Computed values

r2SCAN with HSE06 band edges predicts that the point defect Cl(O) in potassium monouranate (K₂UO₄) in I4/mmm (site multiplicity 4, Wyckoff letter e, coordinates 0 0 0.15) has an E_ZPL (hole capture, initial charge 0) of 2.40 eV, an E_rel (h⁺ capture at q = 0) of 0.84 eV, an average vibrational quantum for hole capture by a center of charge 0 of 84 meV, a lower limit of the Huang-Rhys parameter for hole capture at q = 0 of 10.0, a classical barrier height Eb for nonradiative h⁺ capture at q = 0 of 0.71 eV and a free-to-bound emission peak (radiative hole capture, initial q = 0) of 1.55 eV.